[r2SCAN-D4//ωB97X-D3(BJ)] gas-phase reaction e + SeCl2 → SeCl + Cl⁺ + 2e (remark: not checked against measurements): thermodynamic threshold (T = 0 K) = 15.54 eV
[RPBE//r2SCAN+rVV10] (010) surface of NiSi (indexed in Pnma with b as the shortest axis), initially clean, following adsorption of 10.6 hydrogen atoms per nm², removal of one surface atom as SiH4(g), simulation cell with a 1.13 nm² cross-section parallel to the surface (remark: not checked against measurements; a rebuilt layer, which a real surface needn't reach; an upper bound; the starting surface has a lower form): energy cost of removal at the easiest site found, with any ligands abstracted from the surface = 2.08 eV
[vdW-DF2] OH adsorption on TiN(111) carrying a complete O overlayer in the positions of the next N plane, molecular adsorbate, areal density 1.08 nm⁻² (remark: an idealized termination; a bond of the surface opens): shortest O-Ti bond length between adsorbate and surface = 1.82 Å
[DFT-HSE06] MgAl2O4 spinel (Fd-3m), Ge on Al's site: Ge–O nearest-neighbour bond length for charge +1 = 1.89 Å, Ge displacement from the ideal lattice site, charge state +1 = 0.00 Å, Ge–O nearest-neighbour bond length for charge -1 = 2.19 Å, Ge displacement from the ideal lattice site, charge state -1 = 0.01 Å
[ωB97M-V//ωB97X-D3(BJ)] gaseous RuF(CO)2, name: dicarbonylfluororuthenium (remark: not checked against measurements; unsure, as CCSD(T) disagrees): adiabatic electron affinity EA_ad = 2.37 eV
[ωB97M-V//ωB97X-D3(BJ)] gaseous furan: C 2p contribution to the hole orbital after ionisation without geometry relaxation = 99 %, RMS radius of the vertically ionized orbital = 1.6 Å
[r2SCAN + a wind-force scattering model] W5Si3 (I4/mcm), single W self-diffusion hop by the vacancy mechanism, 2.87 Å hop between equivalent W 16k sites, jump vector (0.15, 0, -0.5) in fractional coordinates (remark: this method missed its lab check; its sign is often wrong in transition metals): electron-wind coefficient K = Z*_wind ρ for current along the jump (negative for a push along the electron flow) = -250 μΩ cm, electron-wind coefficient K = Z*_wind ρ for current along c (negative for a push along the electron flow) = -333 μΩ cm, electron-wind coefficient K, wind effective charge times resistivity, for current perpendicular to c (negative for a force along the electron flow) = -8 μΩ cm
[LAK + Landauer transport] junction between (0001)-oriented hcp Ru and (111)-oriented fcc Ir, ordered bottom → top, strained ≤0.3%, close-packed directions in parallel (remark: the same calculation in r2SCAN missed its lab check; an idealized interface): ASR (area-specific resistance) = 0.320 fΩ m², mean electron reflectance for upward incidence from the lower Ru = 32.9 %, average electron reflection coefficient, incident from the top Ir = 39.4 %, G/A (Landauer) = 1.132 ×10¹⁵ S/m²
[scalar-relativistic CCSD(T)] an isolated pair of neutral Ti and Cd atoms, lowest electronic state found, head-on collision, by centre-of-mass energy (remark: not checked against measurements): turning-point distance for a collision energy of 1000 eV = 0.603 Å, turning-point distance for a collision energy of 3000 eV = 0.4155 Å
[r2SCAN+rVV10] atomic fluorine adsorbate on unpassivated RuO2(110), surface coverage 0.85 /nm² (remark: the slab's magnetism is unchecked; the slab's magnetism is probably much exaggerated): sum of the net atomic Bader charges over the adsorbate = -0.58 e, change in work function on adsorption (ΔΦ) = 0.51 eV, unsigned net spin moment of the adsorbate by Hirshfeld population analysis = 0.14 μB
[LAK on r2SCAN geometries] amorphous In-Ga oxide (In:Ga = 3:1), In atom (bonded to 6 O at 2.10 to 2.33 Å), defect-free, quenched sample 2 (remark: such values missed their lab check, which had only other elements; a learned potential made the glass): ¹¹⁵In quadrupolar coupling constant C_Q = -156 MHz
[r2SCAN+rVV10] amorphous Al2O3 with 7.2 F per nm², ligand transfer F* + AlCl(CH3)2 → CH3* + AlFCl(CH3), which hands CH3 to a top Al atom (originally bonded to 2 O and 2 F), 1.11 nm² cell (remark: one patch of a glass that a learned potential made; the surface is metastable, as it has a lower form): Bader charge of the reacting F at the TS = -0.92 e, Bader charge of the reacting C at the TS = -0.68 e
[rev-vdW-DF2] Ti(CH3CH(CH3)O)(CH3C(CH3)O) adsorbed on Si/Ti-terminated C54-TiSi2(131) (axes a < b < c): longest titanium-carbon bond length in the adsorbate = 2.62 Å
[RPBE-D3//r2SCAN+rVV10] H2O adsorbed on α-cristobalite SiO2(101) with 4.9 NH2 per nm², coverage 0.61 per nm², intact (remark: not checked against measurements; the surface is metastable, as it has a lower form): energy of adsorption, negative when adsorption is favorable = -0.51 eV
[CCSD(T)//ωB97X-D3(BJ)] formation of the Ir(NH2)⁺/Cl⁻ ion pair in electron collisions with free IrCl(NH2) molecules (remark: not checked against measurements; a ground state's spin is unsure; spin-contaminated): thermodynamic threshold (T = 0 K) = 8.51 eV
[r2SCAN + Landauer transport] the Σ3 (110) twist grain boundary in CsCl-type RuAl (remark: this method missed its lab check on pure metals' clean boundaries): ASR (area-specific resistance) = 1.03 fΩ m², average reflection probability R = 58.4 %, G/A (Landauer) = 0.5664 ×10¹⁵ S/m²
[optB88-vdW//rev-vdW-DF2] the reaction Al(C2H5)2F* → Al(C2H5)2* + F* on Al-terminated Al3Ti(110) (remark: this method puts whole depositions too far uphill): ΔE_rxn (species adsorbed separately) = 0.30 eV
[PBE0-D3(BJ)//ωB97X-D3(BJ)] gas-phase dissociative electron attachment e⁻ + BH(NMe2)2 → BH(NMe2)⁻ + NMe2 (remark: not checked against measurements): thermodynamic threshold (T = 0 K) = 4.85 eV
[DFT-r2SCAN] S at the Ir(111)/TiN(111) coincidence interface with N-terminated TiN, preferred site, area per solute 1.02 nm², surface cell ratio 16:13, relative rotation 13.9°, residual TiN strain 0.8% / 0.8% (remark: an idealized interface, with no sites tried inside the TiN): distance from the S solute to the nearest Ir atom = 2.18 Å, distance from the S solute to the nearest N atom = 2.93 Å, q_Bader of the S solute = -0.22 e, S solute Voronoi volume = 17.3 Å^3
[PBE0-D3(BJ)//ωB97X-D3(BJ)] gaseous InF2(OH), name: difluoro(hydroxo)indium (remark: not checked against measurements): VIE = 12.16 eV, AIE = 11.06 eV, vertical electron affinity EA_v = 1.11 eV, adiabatic electron affinity EA_ad = 2.07 eV, VDE of the anion = 3.15 eV
[optB88-vdW//r2SCAN+rVV10] clean (0001) surface of ruthenium, reaction [C2H3O2]* + Ru(EtCp)(NC4H4) → EtCp* + [C2H3O2]Ru(NC4H4)* (Ru(EtCp)(NC4H4) = (ethylcyclopentadienyl)(pyrrolyl)ruthenium) at a full inhibitor layer of acetic acid (bound by AcOH → C2H3O2* + ½ H2; 7.6 per nm²), less one molecule per cell,, cell footprint 1.57 nm² (remark: not checked against measurements; from a constrained structure, not a true saddle): saddle-point energy relative to the isolated reactants = 4.26 eV, activation energy from the adsorbed state = 5.04 eV
[optB88-vdW//rev-vdW-DF2] NH_ads → H_ads + N_ads on the (110) surface of molybdenum (remark: not checked against measurements): ΔE_rxn (species adsorbed separately) = -0.20 eV
[DFT-PBEsol] (Mg, La) co-substituted perovskite SrHfO3 (1 Mg on Hf sites and 2 La on Sr sites per 8 formula units), lowest-energy configuration found, zero stress, space group P1, pseudocubic axes a ≤ b ≤ c, single-domain response at 0 K and constant strain (remark: the same calculation in r2SCAN+rVV10 missed its lab check): lowest principal static dielectric constant = 27.3, intermediate principal static dielectric constant = 27.5, largest principal static dielectric constant = 30.8
[LDA on rescaled PBEsol geometries] Ta (Im-3m), ledge along [001] on the (110)-oriented surface, obtained from the unreconstructed stepped (310) surface with single-layer steps and 4.6 Å terraces (remark: such dipoles came out smaller than the few measured ones): step dipole moment per repeat unit (positive when it reduces the work function) = 0.393 D
[HSE06 on r2SCAN geometries] amorphous multicomponent oxide with In, Ga and Zn cations in a mole ratio of 4:2:3, In atom (bonded to 6 O; 3.84 Å from the defect) at interstitial H (charge +1; as a hydroxyl; nearest metals Zn at 2.4 Å, In at 2.4 Å, In at 2.7 Å, In at 2.8 Å and In at 3.0 Å) (remark: such values missed their lab check, which had only other elements; a learned potential made the glass): ¹¹⁵In quadrupolar coupling constant C_Q = -168 MHz
[rev-vdW-DF2] pristine Si(001)(2×1), band of the symmetric Si-H stretch of SiH2 bonded to two Ge (one mode per cell) at the reacting site after the step SiH2(g) → SiH2* (at neighbouring atoms of two dimers in one row (bare Ge and bare Ge)), cell covering 2.4 square nanometres (remark: the product may have lower forms): harmonic vibrational wavenumber ν̃ = 2074 cm-1
[a mean-field microkinetic model on optB88-vdW//rev-vdW-DF2 (worse than guessing on published processes)] thermal ALD of Ni2Si on Ni-terminated δ-Ni2Si(100) (axes b < a < c) from NiCp2, then Si2Cl6, then H2, doses: 10 Pa for 2 s then 100 Pa for 10 s then 100 Pa for 10 s, with 5 s purges (remark: this model missed its lab check; the model has no sink for the precursor's carbon, so any that stays limits growth; self-limited growth): net growth per cycle (GPC) of Ni at 200 °C = 1.6 atoms/nm², net growth per cycle (GPC) of Si at 200 °C = 0.78 atoms/nm², net growth per cycle (GPC) of Ni at 400 °C = 2.3 atoms/nm², net growth per cycle (GPC) of Si at 400 °C = 1.2 atoms/nm²
[r2SCAN+rVV10] sphalerite-structure GaN:(Ca,Nb) with 4.17 at.% Ca and 2.08 at.% Nb relative to all cations, unstressed, disorder represented by a single Ga45Ca2NbN48 quasirandom cell (remark: not checked against measurements): total energy relative to the wurtzite structure = 31.1 meV per formula unit
[scalar-relativistic Hartree-Fock] single gas-phase pair of neutral H and Ge atoms, lowest state found, impact parameter b = 0, vs. Ecm (remark: not checked against measurements): turning-point distance for a collision energy of 1 eV = 1.136 Å, turning-point distance for a collision energy of 3 eV = 1.050 Å, turning-point distance for a collision energy of 10 eV = 0.885 Å, turning-point distance for a collision energy of 30 eV = 0.678 Å, turning-point distance for a collision energy of 100 eV = 0.4443 Å, turning-point distance for a collision energy of 300 eV = 0.2885 Å
[r2SCAN+rVV10] amorphous Nb2O5 network, one Ne atom, at the top of the barrier for crossing a ring of 7 Nb and 7 O at one periodic cell's bottleneck, centred 1.17 Å from the nearest atom of the undisturbed structure, closest gas–glass contact Ne–O 2.35 Å (remark: a learned potential made the glass; bonds of the glass change; the top is approximate, as no saddle converged): QTAIM charge of Ne = -0.04 e, max. atomic displ. (host atoms) = 1.40 Å, strain energy stored in the glass = 0.57 eV, residual E_strain (gas removed) = 0.20 eV
[DFT-r2SCAN] amorphous multicomponent oxide with In, Ga and Zn cations in a mole ratio of 1:3:6, In atom (bonded to 5 O; 2.54 Å from the defect) at interstitial H (charge +1; as a hydroxyl; nearest metals Zn at 2.5 Å, In at 2.5 Å, Zn at 2.8 Å, In at 2.8 Å and Zn at 2.8 Å) (remark: not checked against measurements; a learned potential made the glass; without the cell's charged background, about 0.2 eV higher per unit of positive charge; with the core hole its sign may differ): initial-state contribution to the In 1s binding energy shift from the average over In atoms in the defect-free film = -0.25 eV, initial-state In 1s core-level shift (CLS) from the same atom's binding energy in the pristine structure = -0.04 eV
[r2SCAN+rVV10] Hf single atom + V_S(top) in free-standing 1T-ZrS2 monolayer, adsorbed state for incidence from below (remark: this method missed its lab check): atom height above the monolayer mid-plane = -2.17 Å